First-principles data

Within LAK on r²SCAN geometries, a Zn atom (neighbours O at 1.96, 1.99, 2.01 and 2.04 Å; nearest metal Zn at 2.80 Å; 2.01 Å from the defect) at an O vacancy (charge +1; the missing O was bonded to 2 In and 2 Zn; nearest metals Zn at 2.0 Å, In at 2.0 Å, In at 2.4 Å, Zn at 2.8 Å and In at 3.4 Å) in amorphous multicomponent oxide with In, Ga and Zn cations in a mole ratio of 2:1:3 (remark: not checked against measurements; a learned potential made the glass; it may ionize in a larger cell; the isotropic part lacks core polarization; this form is never the stable one in HSE06) is found to have an isotropic ⁶⁷Zn hyperfine coupling of 11.2 MHz, a principal ⁶⁷Zn hyperfine value (smallest in size) of 8.7 MHz, a principal ⁶⁷Zn hyperfine value (middle in size) of 10.8 MHz and a principal ⁶⁷Zn hyperfine value (largest in size) of 14.0 MHz.
A Zn atom (neighbours O at 1.93, 2.07 and 2.17 Å; H at 1.59 Å; nearest metal Ga at 2.72 Å; 1.59 Å from the defect) at an O vacancy holding one H (charge 0; as H on metal; the missing O was bonded to 1 Ga and 2 Zn; nearest metals Ga at 1.7 Å, Zn at 1.8 Å, Zn at 2.2 Å, Zn at 2.6 Å and Ga at 3.2 Å) in amorphous multicomponent oxide with In, Ga and Zn cations in a mole ratio of 1:3:6 was studied in r2SCAN (remark: not checked against measurements; a learned potential made the glass; the isotropic part lacks core polarization; this form is never the stable one in HSE06), where its isotropic ⁶⁷Zn hyperfine coupling equals -27.0 MHz, its principal ⁶⁷Zn hyperfine value (smallest in size) equals -16.2 MHz, its principal ⁶⁷Zn hyperfine value (middle in size) equals -28.5 MHz and its principal ⁶⁷Zn hyperfine value (largest in size) equals -36.3 MHz.
Within HSE06 on r²SCAN geometries, a Zn atom (neighbours O at 1.91, 1.94, 1.97 and 2.08 Å; nearest metal Zn at 2.92 Å; 3.63 Å from the defect) at interstitial H (charge 0; as H on metal; nearest metals Zn at 1.8 Å, Zn at 1.9 Å, Zn at 2.9 Å, Zn at 2.9 Å and Ga at 3.2 Å) in amorphous multicomponent oxide with In, Ga and Zn cations in a mole ratio of 1:1:4 (remark: a learned potential made the glass; the isotropic part lacks core polarization; this form is never the stable one in HSE06) is found to have an isotropic ⁶⁷Zn hyperfine coupling of -2.9 MHz, a principal ⁶⁷Zn hyperfine value (smallest in size) of -0.7 MHz, a principal ⁶⁷Zn hyperfine value (middle in size) of -3.5 MHz and a principal ⁶⁷Zn hyperfine value (largest in size) of -4.5 MHz.
Within LAK on r²SCAN geometries, a Zn atom (neighbours O at 1.86, 2.02, 2.11 and 2.18 Å; H at 1.68 Å; nearest metal Zn at 2.71 Å; 1.68 Å from the defect) at interstitial H (charge 0; as H on metal; nearest metals Zn at 1.7 Å, Zn at 1.7 Å, Zn at 2.6 Å, Zn at 2.7 Å and Zn at 3.0 Å) in amorphous InGaZnO4 cooled from the melt at 270 K/ps (remark: a learned potential made the glass; the isotropic part lacks core polarization; this form is never the stable one in HSE06) is found to have an isotropic ⁶⁷Zn hyperfine coupling of -1.0 MHz, a principal ⁶⁷Zn hyperfine value (smallest in size) of -0.2 MHz, a principal ⁶⁷Zn hyperfine value (middle in size) of 15.3 MHz and a principal ⁶⁷Zn hyperfine value (largest in size) of -18.0 MHz.
Within LAK on r²SCAN geometries, a Zn atom (neighbours O at 1.93, 1.96 and 2.06 Å; nearest metal Ga at 2.71 Å; 1.96 Å from the defect) at an O vacancy holding one H (charge 0; as H on metal; the missing O was bonded to 1 Ga and 3 Zn; nearest metals Ga at 1.6 Å, Zn at 2.0 Å, Zn at 2.1 Å, Zn at 2.8 Å and Ga at 3.2 Å) in a-GaZnO (Ga:Zn = 1:5) (remark: not checked against measurements; a learned potential made the glass; the isotropic part lacks core polarization; this form is never the stable one in HSE06) is found to have an isotropic ⁶⁷Zn hyperfine coupling of 298 MHz, a principal ⁶⁷Zn hyperfine value (smallest in size) of 286 MHz, a principal ⁶⁷Zn hyperfine value (middle in size) of 289 MHz and a principal ⁶⁷Zn hyperfine value (largest in size) of 318 MHz.
Within LAK on r²SCAN geometries, a Zn atom (neighbours O at 1.88, 1.96 and 1.98 Å; nearest metal Zn at 2.74 Å; 2.07 Å from the defect) at an O vacancy (charge +1; the missing O was bonded to 1 Ga and 2 Zn; nearest metals Ga at 1.8 Å, Zn at 2.1 Å, Zn at 2.3 Å, Zn at 3.2 Å and Ga at 3.4 Å) in a-GaZnO (Ga:Zn = 1:2) (remark: not checked against measurements; a learned potential made the glass; it may ionize in a larger cell; the isotropic part lacks core polarization; this form is never the stable one in HSE06) is found to have an isotropic ⁶⁷Zn hyperfine coupling of 80.0 MHz, a principal ⁶⁷Zn hyperfine value (smallest in size) of 74.0 MHz, a principal ⁶⁷Zn hyperfine value (middle in size) of 76.0 MHz and a principal ⁶⁷Zn hyperfine value (largest in size) of 90.0 MHz.
Within HSE06 on r²SCAN geometries, a Zn atom (neighbours O at 1.93, 1.95, 1.96 and 1.99 Å; nearest metal Zn at 2.99 Å; 4.02 Å from the defect) at interstitial H (charge 0; as H on metal; nearest metals Zn at 1.8 Å, Ga at 2.6 Å, Zn at 2.8 Å, In at 2.8 Å and In at 3.1 Å) in amorphous multicomponent oxide with In, Ga and Zn cations in a mole ratio of 4:2:3 (remark: a learned potential made the glass; the structure isn't a minimum in HSE06; the isotropic part lacks core polarization; this form is never the stable one in HSE06) is found to have an isotropic ⁶⁷Zn hyperfine coupling of 0.7 MHz, a principal ⁶⁷Zn hyperfine value (smallest in size) of -0.1 MHz, a principal ⁶⁷Zn hyperfine value (middle in size) of -0.6 MHz and a principal ⁶⁷Zn hyperfine value (largest in size) of 3.0 MHz.
Within HSE06 on r²SCAN geometries, a Zn atom (neighbours O at 1.92, 1.97, 2.00 and 2.18 Å; H at 1.72 Å; nearest metal Zn at 2.95 Å; 1.72 Å from the defect) at interstitial H (charge 0; as H on metal; nearest metals Zn at 1.7 Å, Zn at 1.8 Å, In at 2.4 Å, Zn at 3.2 Å and In at 3.3 Å) in amorphous In-Zn oxide (In:Zn = 1:1) (remark: a learned potential made the glass; the structure isn't a minimum in HSE06; the isotropic part lacks core polarization; this form is never the stable one in HSE06) is found to have an isotropic ⁶⁷Zn hyperfine coupling of -49.9 MHz, a principal ⁶⁷Zn hyperfine value (smallest in size) of -37.8 MHz, a principal ⁶⁷Zn hyperfine value (middle in size) of -45.2 MHz and a principal ⁶⁷Zn hyperfine value (largest in size) of -66.6 MHz.
Within LAK on r²SCAN geometries, a Zn atom (neighbours O at 1.96, 1.98, 2.11 and 2.15 Å; nearest metal Ga at 3.11 Å; 2.25 Å from the defect) at an O vacancy (charge +1; the missing O was bonded to 1 In, 1 Ga and 1 Zn; nearest metals In at 1.9 Å, Zn at 2.3 Å, Ga at 2.6 Å, In at 3.0 Å and In at 3.2 Å) in amorphous multicomponent oxide with In, Ga and Zn cations in a mole ratio of 2:3:1 (remark: not checked against measurements; a learned potential made the glass; the isotropic part lacks core polarization; this form is never the stable one in HSE06) is found to have an isotropic ⁶⁷Zn hyperfine coupling of 6.7 MHz, a principal ⁶⁷Zn hyperfine value (smallest in size) of 5.1 MHz, a principal ⁶⁷Zn hyperfine value (middle in size) of 6.3 MHz and a principal ⁶⁷Zn hyperfine value (largest in size) of 8.6 MHz.
Within r2SCAN, a Zn atom (neighbours O at 1.90, 1.96 and 1.99 Å; nearest metal Zn at 2.79 Å; 1.69 Å from the defect) at an O vacancy (charge +1; the missing O was bonded to 1 In and 3 Zn; nearest metals Zn at 1.7 Å, In at 1.8 Å, Zn at 2.2 Å, Zn at 2.7 Å and In at 3.2 Å) in a-InZnO (In:Zn = 1:2) (remark: not checked against measurements; a learned potential made the glass; it may ionize in a larger cell; the isotropic part lacks core polarization; this form is never the stable one in HSE06) is found to have an isotropic ⁶⁷Zn hyperfine coupling of 194 MHz, a principal ⁶⁷Zn hyperfine value (smallest in size) of 184 MHz, a principal ⁶⁷Zn hyperfine value (middle in size) of 188 MHz and a principal ⁶⁷Zn hyperfine value (largest in size) of 209 MHz.
A Zn atom (neighbours O at 1.86, 1.86 and 1.92 Å; H at 1.68 Å; nearest metal Zn at 3.08 Å; 1.68 Å from the defect) at interstitial H (charge 0; as H on metal; nearest metals Zn at 1.7 Å, Zn at 2.8 Å, Ga at 3.2 Å, Ga at 3.3 Å and Ga at 3.4 Å) in a-GaZnO (Ga:Zn = 2:1) was studied in LAK on r²SCAN geometries (remark: a learned potential made the glass; the isotropic part lacks core polarization; this form is never the stable one in HSE06), where its isotropic ⁶⁷Zn hyperfine coupling equals -87.0 MHz, its principal ⁶⁷Zn hyperfine value (smallest in size) equals -54.0 MHz, its principal ⁶⁷Zn hyperfine value (middle in size) equals -96.0 MHz and its principal ⁶⁷Zn hyperfine value (largest in size) equals -112 MHz.
Within LAK on r²SCAN geometries, a Zn atom (neighbours O at 1.89, 1.89 and 1.91 Å; H at 1.86 Å; nearest metal Zn at 3.04 Å; 1.86 Å from the defect) at an O vacancy holding two H (charge +1; as H2; the missing O was bonded to 2 In, 1 Ga and 1 Zn; nearest metals Zn at 2.3 Å, In at 2.3 Å, In at 2.5 Å, Ga at 2.5 Å and In at 3.3 Å) in amorphous In-Ga-Zn oxide (In:Ga:Zn = 1:2:1) (remark: not checked against measurements; a learned potential made the glass; the isotropic part lacks core polarization; this form is never the stable one in HSE06) is found to have an isotropic ⁶⁷Zn hyperfine coupling of 53.2 MHz, a principal ⁶⁷Zn hyperfine value (smallest in size) of 45.2 MHz, a principal ⁶⁷Zn hyperfine value (middle in size) of 47.1 MHz and a principal ⁶⁷Zn hyperfine value (largest in size) of 67.3 MHz.
A Zn atom (neighbours O at 1.87, 1.99, 2.02 and 2.03 Å; nearest metal Zn at 2.95 Å; 4.84 Å from the defect) at an O vacancy holding one H (charge 0; as H on metal; the missing O was bonded to 2 Ga and 1 Zn; nearest metals In at 1.9 Å, Zn at 2.2 Å, Ga at 2.7 Å, In at 3.0 Å and Ga at 3.1 Å) in amorphous multicomponent oxide with In, Ga and Zn cations in a mole ratio of 1:1:2 was studied in HSE06 on r²SCAN geometries (remark: not checked against measurements; a learned potential made the glass; it may ionize in a larger cell; the isotropic part lacks core polarization; this form is never the stable one in HSE06), where its isotropic ⁶⁷Zn hyperfine coupling equals 15.3 MHz, its principal ⁶⁷Zn hyperfine value (smallest in size) equals 14.1 MHz, its principal ⁶⁷Zn hyperfine value (middle in size) equals 14.6 MHz and its principal ⁶⁷Zn hyperfine value (largest in size) equals 17.3 MHz.
A Zn atom (neighbours O at 1.95, 1.97, 1.99 and 2.10 Å; nearest metal Zn at 3.11 Å; 4.13 Å from the defect) at interstitial H (charge 0; as H on metal; nearest metals Zn at 1.8 Å, Ga at 2.4 Å, Ga at 2.6 Å, Ga at 3.1 Å and Ga at 3.3 Å) in amorphous In-Ga-Zn oxide (In:Ga:Zn = 1:3:2) was studied in LAK on r²SCAN geometries (remark: a learned potential made the glass; the isotropic part lacks core polarization; this form is never the stable one in HSE06), where its isotropic ⁶⁷Zn hyperfine coupling equals -0.6 MHz, its principal ⁶⁷Zn hyperfine value (smallest in size) equals -0.9 MHz, its principal ⁶⁷Zn hyperfine value (middle in size) equals 1.1 MHz and its principal ⁶⁷Zn hyperfine value (largest in size) equals -2.1 MHz.
Within LAK on r²SCAN geometries, a Zn atom (neighbours O at 1.90, 1.96, 2.03 and 2.16 Å; nearest metal Zn at 3.04 Å; 4.82 Å from the defect) at an O vacancy (charge +1; the missing O was bonded to 2 In and 1 Ga; nearest metals In at 1.5 Å, Ga at 2.6 Å, In at 2.7 Å, Zn at 3.2 Å and In at 4.7 Å) in amorphous multicomponent oxide with In, Ga and Zn cations in a mole ratio of 4:1:1 (remark: not checked against measurements; a learned potential made the glass; the isotropic part lacks core polarization; this form is never the stable one in HSE06) is found to have an isotropic ⁶⁷Zn hyperfine coupling of 14.1 MHz, a principal ⁶⁷Zn hyperfine value (smallest in size) of 13.6 MHz, a principal ⁶⁷Zn hyperfine value (middle in size) of 13.7 MHz and a principal ⁶⁷Zn hyperfine value (largest in size) of 15.0 MHz.
The metal with the most spin at an O vacancy (charge +1) in amorphous In-Zn oxide (In:Zn = 1:3) was studied in r2SCAN (remark: not checked against measurements; a learned potential made the glass; the isotropic part lacks core polarization; such forms are almost never the stable ones; most sites may ionize in a larger cell; some sites ionize in HSE06), where its isotropic ⁶⁷Zn hyperfine coupling (mean over 10 sites where that is Zn) equals 245 MHz, its isotropic ⁶⁷Zn hyperfine coupling (lowest of 10 sites where that is Zn) equals 158 MHz, its isotropic ⁶⁷Zn hyperfine coupling (highest of 10 sites where that is Zn) equals 320 MHz and its scatter (1σ) of the isotropic ⁶⁷Zn hyperfine coupling (over 10 sites where that is Zn) equals 51 MHz.
A Zn atom (neighbours O at 1.95, 1.97, 1.97 and 2.06 Å; H at 1.91 Å; nearest metal Zn at 2.89 Å; 1.91 Å from the defect) at interstitial H (charge 0; as H on metal; nearest metals Zn at 1.8 Å, Zn at 1.9 Å, In at 2.1 Å, Zn at 2.1 Å and In at 3.2 Å) in amorphous multicomponent oxide with In, Ga and Zn cations in a mole ratio of 5:1:6 was studied in r2SCAN (remark: a learned potential made the glass; the structure isn't a minimum in HSE06; the isotropic part lacks core polarization; this form is never the stable one in HSE06), where its isotropic ⁶⁷Zn hyperfine coupling equals -21.3 MHz, its principal ⁶⁷Zn hyperfine value (smallest in size) equals -13.5 MHz, its principal ⁶⁷Zn hyperfine value (middle in size) equals -24.5 MHz and its principal ⁶⁷Zn hyperfine value (largest in size) equals -26.0 MHz.
A Zn atom (neighbours O at 1.88, 1.97 and 2.03 Å; nearest metal Ga at 2.74 Å; 1.54 Å from the defect) at an O vacancy (charge +1; the missing O was bonded to 2 Ga and 1 Zn; nearest metals Zn at 1.5 Å, Ga at 1.8 Å, Ga at 3.0 Å, Ga at 3.1 Å and Ga at 3.3 Å) in a-GaZnO (Ga:Zn = 1:1) was studied in LAK on r²SCAN geometries (remark: not checked against measurements; a learned potential made the glass; the isotropic part lacks core polarization; this form is never the stable one in HSE06), where its isotropic ⁶⁷Zn hyperfine coupling equals 155 MHz, its principal ⁶⁷Zn hyperfine value (smallest in size) equals 145 MHz, its principal ⁶⁷Zn hyperfine value (middle in size) equals 148 MHz and its principal ⁶⁷Zn hyperfine value (largest in size) equals 173 MHz.
Within HSE06 on r²SCAN geometries, a Zn atom (neighbours O at 1.89, 2.00, 2.01 and 2.02 Å; nearest metal Zn at 2.82 Å; 2.85 Å from the defect) at interstitial H (charge 0; as H on metal; nearest metals Zn at 1.7 Å, Zn at 1.7 Å, Zn at 2.5 Å, Zn at 2.9 Å and Zn at 3.0 Å) in a-InZnO (In:Zn = 1:5) (remark: a learned potential made the glass; the structure isn't a minimum in HSE06; the isotropic part lacks core polarization; this form is never the stable one in HSE06) is found to have an isotropic ⁶⁷Zn hyperfine coupling of -7.3 MHz, a principal ⁶⁷Zn hyperfine value (smallest in size) of -7.0 MHz, a principal ⁶⁷Zn hyperfine value (middle in size) of -7.3 MHz and a principal ⁶⁷Zn hyperfine value (largest in size) of -7.7 MHz.
A Zn atom (neighbours O at 1.97, 2.00, 2.10 and 2.18 Å; H at 1.70 Å; nearest metal In at 3.16 Å; 1.7 Å from the defect) at interstitial H (charge 0; as H on metal; nearest metals Zn at 1.7 Å, Zn at 2.0 Å, In at 2.9 Å, In at 3.0 Å and In at 3.2 Å) in amorphous multicomponent oxide with In, Ga and Zn cations in a mole ratio of 3:1:1 was studied in LAK on r²SCAN geometries (remark: a learned potential made the glass; the structure isn't a minimum in HSE06; the isotropic part lacks core polarization; this form is never the stable one in HSE06), where its isotropic ⁶⁷Zn hyperfine coupling equals 13.1 MHz, its principal ⁶⁷Zn hyperfine value (smallest in size) equals -2.7 MHz, its principal ⁶⁷Zn hyperfine value (middle in size) equals 6.8 MHz and its principal ⁶⁷Zn hyperfine value (largest in size) equals 35.2 MHz.
Within LAK on r²SCAN geometries, a Zn atom (neighbours O at 1.95, 1.99, 2.03 and 2.06 Å; H at 1.72 Å; nearest metal Zn at 2.84 Å; 1.72 Å from the defect) at interstitial H (charge 0; as H on metal; nearest metals Zn at 1.7 Å, Zn at 1.9 Å, Zn at 2.7 Å, In at 3.0 Å and Zn at 3.1 Å) in amorphous multicomponent oxide with In, Ga and Zn cations in a mole ratio of 3:1:2 (remark: a learned potential made the glass; the structure isn't a minimum in HSE06; the isotropic part lacks core polarization; this form is never the stable one in HSE06) is found to have an isotropic ⁶⁷Zn hyperfine coupling of -3.7 MHz, a principal ⁶⁷Zn hyperfine value (smallest in size) of -8.4 MHz, a principal ⁶⁷Zn hyperfine value (middle in size) of 16.3 MHz and a principal ⁶⁷Zn hyperfine value (largest in size) of -19.1 MHz.
A Zn atom (neighbours O at 1.91, 2.00 and 2.08 Å; nearest metal Ga at 2.77 Å; 3.38 Å from the defect) at an O vacancy holding one H (charge 0; as H on metal; the missing O was bonded to 3 Ga; nearest metals Ga at 1.8 Å, Ga at 1.9 Å, Ga at 2.8 Å, Ga at 2.9 Å and Zn at 3.4 Å) in a-GaZnO (Ga:Zn = 5:1) was studied in LAK on r²SCAN geometries (remark: not checked against measurements; a learned potential made the glass; the structure isn't a minimum in HSE06; the isotropic part lacks core polarization; this form is never the stable one in HSE06), where its isotropic ⁶⁷Zn hyperfine coupling equals 268 MHz, its principal ⁶⁷Zn hyperfine value (smallest in size) equals 258 MHz, its principal ⁶⁷Zn hyperfine value (middle in size) equals 259 MHz and its principal ⁶⁷Zn hyperfine value (largest in size) equals 288 MHz.
Within HSE06 on r²SCAN geometries, a Zn atom (neighbours O at 1.93, 1.97, 2.00 and 2.13 Å; nearest metal Zn at 3.00 Å; 4.0 Å from the defect) at interstitial H (charge 0; as H on metal; nearest metals Zn at 1.7 Å, In at 2.1 Å, In at 3.0 Å, In at 3.1 Å and In at 3.2 Å) in amorphous In-Zn oxide (In:Zn = 5:1) (remark: a learned potential made the glass; the structure isn't a minimum in HSE06; the isotropic part lacks core polarization; this form is never the stable one in HSE06) is found to have an isotropic ⁶⁷Zn hyperfine coupling of -8.6 MHz, a principal ⁶⁷Zn hyperfine value (smallest in size) of -3.4 MHz, a principal ⁶⁷Zn hyperfine value (middle in size) of -10.8 MHz and a principal ⁶⁷Zn hyperfine value (largest in size) of -11.5 MHz.
A Zn atom (neighbours O at 1.97, 1.98, 1.99 and 2.09 Å; nearest metal Zn at 2.89 Å; 4.09 Å from the defect) at interstitial H (charge 0; as H on metal; nearest metals Zn at 1.7 Å, Ga at 3.0 Å, Zn at 3.4 Å, In at 3.4 Å and In at 3.5 Å) in amorphous multicomponent oxide with In, Ga and Zn cations in a mole ratio of 2:1:2 was studied in LAK on r²SCAN geometries (remark: a learned potential made the glass; the structure isn't a minimum in HSE06; the isotropic part lacks core polarization; this form is never the stable one in HSE06), where its isotropic ⁶⁷Zn hyperfine coupling equals -2.7 MHz, its principal ⁶⁷Zn hyperfine value (smallest in size) equals -1.6 MHz, its principal ⁶⁷Zn hyperfine value (middle in size) equals -2.7 MHz and its principal ⁶⁷Zn hyperfine value (largest in size) equals -3.8 MHz.